ωB97M-V/SMD//B3LYP-D4 predicts that Si–Ge bond cleavage in Si(GeH3)(OH)2-GeH3 (a cluster model of SiGe) by OH⁻ in aqueous solution (4 added explicit waters, c(etchant) = 1 mol/L, along the associative path) (remark: this method missed its lab check) has a ΔG of the reactant complex vs. separated reactants (25 °C) of -20.5 kJ mol⁻¹, a Gibbs energy of activation Δ‡G for TS1 measured from the isolated reactants (formation of the Si-O bond, 25 °C) of 36.0 kJ mol⁻¹, a Gibbs free energy of the first intermediate (adduct) relative to the separated reactants at 25 °C of 1.4 kJ mol⁻¹, a relative Gibbs energy ΔG of INT2 (bond cleaved, incoming group bound to the central atom, 25 °C, separated reactants as zero) of -44.3 kJ mol⁻¹, a free energy of the third activated complex (H transfer) relative to the sum of the individual reactant free energies at 25 °C of -30.2 kJ mol⁻¹ and a Gibbs free energy of the product complex relative to the separated reactants at 25 °C of -111.2 kJ mol⁻¹.
PBEsol on rescaled r²SCAN geometries gives interstitial He in Ni2Al3 (P-3m1) (most stable site, He next to 8 Al and 6 Ni, He taken from He gas) (remark: not checked against measurements) a heat of solution without zero-point correction of 1.51 eV and a heat of solution with the ZPE correction calculated in r2SCAN of 1.60 eV.
transition-state theory on r²SCAN+rVV10 predicts that a single Mn adatom on the Au(111) surface (remark: this method missed its lab check on barriers; the prefactor is assumed, and may be tenfold off) has an exchange frequency per pathway with a surface atom at 25 °C of 89 s⁻¹, an exchange frequency per pathway with a surface atom at 100 °C of 11000 s⁻¹, an exchange frequency per pathway with a surface atom at 250 °C of 2.7e+06 s⁻¹ and an exchange frequency per pathway with a surface atom at 400 °C of 5.7e+07 s⁻¹.
DFT (r2SCAN) predicts that the O atom (of those within 4 Å) whose 1s level changes most at an O vacancy (charge +2) in amorphous phase of In-Ga-Zn-O with 1:1:2 cation stoichiometry (remark: such values missed their lab check; a learned potential made the glass; some sites aren't minima in HSE06; most sites include a lasting rearrangement of the glass) has a mean abs(C_Q) of ¹⁷O bonded to 2 In and 2 Zn (3 sites) of 2.48 MHz and an average of abs(C_Q) for oxygen-17 over the 3 sites where it is bound to 1 In, 1 Ga and 1 Zn of 5.28 MHz.
r²SCAN+rVV10 predicts that magnesium and tantalum co-doped GaN, hexagonal BN-like polymorph with planarity enforced, 4.17% and 2.08% of cation sites respectively (fully relaxed, single Ga45Mg2TaN48 SQS) (remark: not checked against measurements) has an E − Ewz of 432.3 meV per formula unit.
RPBE on r²SCAN+rVV10 geometries predicts that one K atom on free-standing single-layer 1T-PtSe2 with one Pt atom removed (remark: not checked against measurements) has a penetration barrier from above, relative to the landing site of 1.11 eV and a bottom-to-top penetration barrier (Eb) from the as-landed adsorbed state of 1.25 eV.
ωB97M-V/SMD//B3LYP-D4 predicts that the aqueous cleavage of the W-O bond of WO2(OH)-OWO2OH (a cluster model of WO3) by H3PO4 (no further explicit waters, etchant at 1 mol/L, a path on which the metal first binds the new group) (remark: this method missed its lab check; in ωB97M-V/SMD it lies below a neighboring minimum, so is no barrier from that side; includes the metal's uptake of water; the metal may hold too few waters; forms with a further bridge, which can be much lower, were left out) has a Gibbs energy ΔG of the W–O bond-breaking transition state TS3 at 25 °C referenced to infinitely separated reactants of 8.4 kJ mol⁻¹.
RPBE on rescaled r²SCAN geometries predicts that B trapped at a vacancy of N in WN (Pm-3m) (B next to 6 W) (remark: not checked against measurements; a site further from the vacancy may bind it more) has a vacancy trapping energy of interstitial boron neglecting zero-point energy (positive when trapping is favorable) of -0.01 eV and a trapping energy of interstitial boron at the vacancy (positive if trapping is favourable, including r2SCAN zero-point energy) of -0.01 eV.
hybrid DFT (HSE06) gives regular Ga–O bond, near-interface, SiO2 on GaN polar faces (0.0 Å into the GaN from interface 1, the Ga face, (0001), of GaN against SiO2, total charge 0, reaction: Ga-O + H2 → Ga-H + H-O) (remark: one path at one site in one model; an end point may not be fully relaxed; not checked against measurements) an energy of the initial state with respect to the neutral site plus free H2 of 0.06 eV, a transition-state energy relative to the isolated neutral site and gas-phase H2 of 0.15 eV and an energy of the reaction-path end point relative to the neutral site and H2 at infinite separation of -0.84 eV.
rev-vdW-DF2 predicts that the reaction W((CH3)3CN)2(N(CH3)2)2(g) + 5/2 SiH3Cl(g) → WSi2(s) + 2 CH3C(CH2)CH3(g) + 2 CH3NCH2(g) + 1/2 SiCl2(g) + 2 H2(g) + 3/2 HCl(g) + 2 NH3(g) (remark: this method missed its lab check, putting depositions too far uphill) has a ΔE_elec of reaction of 3.13 eV, a ΔG_rxn (200 °C, each gas at 1 bar) of -1.57 eV, a ΔG_rxn (300 °C, each gas at 1 bar) of -2.48 eV and a ΔG_rxn (400 °C, each gas at 1 bar) of -3.40 eV.
TASK gives Ge_Si near the a-SiO2/a-InGaZnO4 interface (at a depth of 5.7 Å in amorphous SiO2 from interface 2, 4-fold coordinated by O) (remark: one site in one model; shallow levels aren't counted) a charge state stable throughout the band gap of amorphous InGaZnO4 of 0.00 e.
B3LYP-D4/C-PCM predicts that the first transition state in the aqueous cleavage of the Si-O bond of SiF3-OSiH3 (a cluster model of SiO2) by acid hydrolysis with H3O⁺ (2 further explicit waters, etchant at 1 mol/L, associative path; at this point: Si-O forms) (remark: the vibrations don't confirm a saddle) has a Si–O(leaving group) distance of 1.589 Å, a forming Si–O bond distance of 2.380 Å and an entering group–reaction centre–leaving group angle of 82 deg.